Simulation summary

* CdCO3 in Pnma, constrained to the SrCO3 lattice: rSCAN average electron effective mass 0.57 mₑ
* SnSiO3 in Cm: DFT-PBEsol (remark: doubtful) lattice parameter along the a axis 13.96 Å
* Au2CuSn3 in Cmc21, +2% biaxial strain in the (001) plane: DFT-PBE DOS near EF (about ±0.4 eV) 0.386 states/eV per atom, half-trace of the in-plane stress tensor (compression negative) 2.527 GPa
* MoSbBr in P-6m2: PBE+D3(BJ) heat of formation 0.04 eV/atom
* ordered PbTi0.5Zr0.5O3 in P4/mmm, under an applied pressure of 4.5 GPa: DFT (LDA) (remark: doubtful) average electron effective mass 0.72 mₑ
* MnBi2P2I2 in R-3m: rev-vdW-DF2 lattice parameter along the a axis 4.048 Å, c 40.95 Å, volumetric mass density 6.762 g cm⁻³, average nearest-neighbor distance ⟨dNN⟩ 2.886 Å, shortest P–neighbor distance in the first coordination shell 2.685 Å, maximum distance from P to its first-shell neighbors 2.838 Å
* InAl2P3 in P3m1, under an applied pressure of 8 GPa: SevenNet-l3i5 (machine-learned potential) volume 20.5 Å3/atom
* Zr3Ge3N8 in Imm2, uniaxial strain ∥ [001]: -1%: DFT-PBE strain-induced change in total energy 0.644 meV/atom, uniaxial stress (+ tensile, − compressive) -1.513 GPa
* Tl3NbS2Se2 in Fmm2, (001) in-plane biaxial strain of -1.2%: DFT-PBEsol strain-induced change in total energy 1.640 meV/atom, half-trace of the in-plane stress tensor (compression negative) -0.696 GPa
* BiAsO4 in Cmmm: DFT-PBEsol (remark: doubtful) Voigt–Reuss–Hill shear modulus 61.47 GPa, E_Hill 163.6 GPa, νH 0.331, longitudinal wave velocity of the polycrystalline aggregate 5.695 km s⁻¹, shear sound speed (polycrystalline) 2.862 km s⁻¹, Debye temperature from elastic constants 408.2 K
* VNbO4 in Pmmm, (001) in-plane biaxial strain of +1%: SevenNet-l3i5 (machine-learned potential) volume 11.8 Å3/atom
* Ca2SbTaO6 in I4/m: DFT-r2SCAN hole conductivity effective mass (directional harmonic mean) 0.384 mₑ
* ordered Zn0.25Cd0.75O in P-43m, +2.25% [001] uniaxial strain, lateral dimensions fixed: DFT-r2SCAN strain-induced change in total energy 2.919 meV/atom, uniaxial stress (+ tensile, − compressive) 2.882 GPa
* ordered CdS0.5Te0.5 in P-4m2: DFT-HSE06 calculated VBM–CBM gap 1.43 eV
* CoCu2Al3 in Fmm2: SCAN volume 13.2 Å3/atom
* FePd in Pm-3m: DFT-PBE (remark: not the ground state) volume 14.2 Å3/atom
* Ag2NiSn in F-43m: rSCAN DOS near EF (about ±0.2 eV) 0.391 states/eV per atom, average vF 8.589 10⁵ m/s
* L12 Fe3Pt, (001) in-plane biaxial strain of -1%: EAM (force field) (remark: without LO-TO splitting) highest-frequency Γ mode without LO–TO splitting 268 cm-1
* Zn3WN4 in P21: GLLB-SC average electron effective mass 1.21 mₑ
* ordered Mg0.2Zn0.8S in R3m: DFT-HSE06 calculated VBM–CBM gap 3.52 eV
* ordered Mg0.5Zn0.5Se0.5Te0.5 in R3m: PET-OMAD-S (machine-learned potential) heat of formation -0.62 eV/atom
* NaCl-type ScBi: RPBE DOS near EF (about ±0.2 eV) 0.200 states/eV per atom, average vF 5.851 10⁵ m/s, Voigt–Reuss–Hill shear modulus 28.28 GPa, E_Hill 72.12 GPa, elastic constant C11 117.6 GPa, elastic constant C12 21.44 GPa
* ordered Cd0.5Zn0.5Se0.75Te0.25 in Cm, (001) in-plane biaxial strain of -3%: DFT-PBEsol volume 25.6 Å3/atom
* In4PAsSb2 in R3m: PET-OMat-S (machine-learned potential) (remark: without LO-TO splitting) highest-frequency Γ mode without LO–TO splitting 284 cm-1